Computed values

Formula; Space group; System; Method; Remark; Formation energy E_f [eV]
Cd₂Zn₄S₅Se; Cm, #8; neutral interstitial Se, 36-atom cell, from the pure elements; MS0; doubtful: it includes the strain energy of another functional's geometry; 1.79
Ru₇IrSi₈; Fmmm, #69; neutral Ru vacancy (site 3 of 3), 32-atom cell, from the pure elements; r²SCAN; -; 1.61
MgZn5O6; Pm; neutral F interstitial, 24-atom cell, from the pure elements; HSE06; doubtful: it includes the strain energy of another functional's geometry; 1.02
CaAu₇; Fm3̄m, #225; neutral interstitial Au, 32-atom cell, Ca-rich; r²SCAN; doubtful; 1.57
WPt₆In; P4/mmm, #123; neutral Pt-on-W antisite, 32-atom cell, from the pure elements; SevenNet-l3i5 (machine-learned potential); -; 0.89
Ti₆N₅; C2/m, #12; neutral interstitial N, 33-atom cell, N-rich; GGA-PBEsol; -; -2.53
Sr2Au3Zn4Al; P-4m2; neutral Au interstitial, 30-atom cell, from the pure elements; r²SCAN+SOC; doubtful: it includes the strain energy of another functional's geometry; 0.48
alamosite (lead(II) metasilicate); -; neutral interstitial O, 60-atom cell, from the pure elements; HSE06; doubtful: it includes the strain energy of another functional's geometry; 1.76
Mo₃VS₃Te₅; P1, #1; neutral interstitial S, 24-atom cell, from the pure elements; LDA; doubtful: it includes the strain energy of another functional's geometry; -0.14
Rb3CoH6; Fm-3m; neutral Rb vacancy (12-fold site), 40-atom cell, from the pure elements; GGA-PBEsol; -; 1.87
RuCoAl₂; Pmm2, #25; neutral C in an interstitial position, 24-atom cell, from the pure elements; OFR2; doubtful: it includes the strain energy of another functional's geometry; 1.80
ZrP2O6F2; -; neutral P vacancy in a sheet, 33-atom cell, from the pure elements; r²SCAN; -; 13.41
HfTiWGe₆; P2, #3; neutral Ge vacancy (next to 5 Ge, 1 Hf, 1 Ti and 3 W), 36-atom cell, from the pure elements; SevenNet-l3i5 (machine-learned potential); -; 0.38
Mg₂Pd₃Sn₂; R3m, #160; neutral Sn vacancy (11-fold site), 28-atom cell, from the pure elements; GGA-PBEsol; -; 2.22
RbPbAs; P6₃mc, #186; neutral As vacancy, 24-atom cell, from the pure elements; LDA; doubtful: it includes the strain energy of another functional's geometry; 1.19
Ni₃Al₈; C2/m, #12; neutral Ni vacancy (next to 11 Al and 1 Ni), 33-atom cell, Al-rich; LDA; doubtful: it includes the strain energy of another functional's geometry; 0.63
ZrPd₁₄Au; P4/mmm, #123; neutral Pd vacancy (site 3 of 5), 32-atom cell, from the pure elements; TM; doubtful: it includes the strain energy of another functional's geometry; 2.01
Ti₄AuInN₂; P6̄m2, #187; neutral Au vacancy, 32-atom cell, from the pure elements; PET-OMat-S (machine-learned potential); -; 1.81
CsKMg₂Sb₂; P4mm, #99; neutral Cu in an interstitial position, 24-atom cell, from the pure elements; GGA-PBEsol; -; 2.00
Sr3Pt4Zn4; I-42m; neutral Sr vacancy, 33-atom cell, from the pure elements; HSE06; doubtful: it includes the strain energy of another functional's geometry; 3.18
RbHg₂InTe₄; I222, #23; neutral Hg-on-In antisite, 32-atom cell, from the pure elements; SevenNet-l3i5 (machine-learned potential); -; 0.91
Ca₂Cu₃ZnGa₄; P4̄m2, #115; neutral Ga-on-Cu antisite (4-fold site), 30-atom cell, from the pure elements; r²SCAN; -; -0.47
CaMgY₂; P4mm, #99; neutral Y vacancy (next to 4 Ca and 8 Y), 32-atom cell, from the pure elements; PET-OMat-S (machine-learned potential); -; 1.58
Y₂Ni₃ZnGa₄; P4̄m2, #115; neutral Ni-on-Y antisite, 30-atom cell, from the pure elements; LDA; doubtful: it includes the strain energy of another functional's geometry; 4.20
BaCa₃Pd; Pm3̄m, #221; neutral Ba vacancy, 40-atom cell, from the pure elements; SevenNet-0 (machine-learned potential); -; 0.21
Sr₂Ru₃O₈; C2/m, #12; neutral Sr vacancy, 26-atom cell, from the pure elements; HSE06; doubtful: it includes the strain energy of another functional's geometry; 7.79
WMo₃S₂Te₆; Cm, #8; neutral Mo vacancy (site 3 of 3), 24-atom cell, from the pure elements; rVV10; -; 2.59
MgPtCu4; F-43m; neutral Cu vacancy, 24-atom cell, from the pure elements; GGA-PBEsol; -; 0.87
Ba₂Al₇Ge; P4̄m2, #115; neutral Al vacancy (site 4 of 5), 40-atom cell, from the pure elements; PET-MAD-S 1.6 (machine-learned potential); -; 1.08
Sc₂Ni₅Cu₅; Pmmm, #47; neutral interstitial Sc, 24-atom cell, from the pure elements; HSE06; doubtful: it includes the strain energy of another functional's geometry; 0.91
HfTiSnS₆; P3m1, #156; neutral S vacancy (site 1 of 6), 36-atom cell, from the pure elements; HSE06+D3(BJ); doubtful: it includes the strain energy of another functional's geometry; 2.83
Ba2PdSe; R-3m; neutral Ba vacancy, 28-atom cell, from the pure elements; mBEEF; doubtful: it includes the strain energy of another functional's geometry; 4.93